DFT results

[LAK] ScTlS2 in P6_3/mmc: mean electron mass = 1.29 electron masses